Computed values

r2SCAN+D3(BJ) gives a La atom occupying a Sr lattice site (La_Sr) in SrAu4Sn (F-43m) (1 in every 4 substituted) a theoretical gap between the highest occupied and lowest unoccupied levels of 0.000 eV.
HSE06 predicts that a K atom occupying a Cs lattice site (K_Cs) in Cs2ThCl6 (Fm-3m) (1 in every 8 substituted) (remark: doubtful: it includes the strain energy of another functional's geometry) has an energy of substitution of 0.47 eV.
HSE06 predicts that a (100)-oriented Mo2Rh2Pt5 surface (C2/m) (d_slab = 8.2 Å) has a theoretical energy gap of 0.00 eV.
HSE06 gives a La atom occupying a Sr lattice site (La_Sr) in Sr2VNbO6 (C2/m) (1 in every 6 substituted) an electronic DOS in a window of about ±0.4 eV centered on the Fermi energy of 0.122 states/eV per atom, a degree of spin polarisation around E_F of 16.35 %, a net μ_spin per cell of 6.768 μ_B and a largest local spin magnetic moment μ_spin of 1.621 μ_B.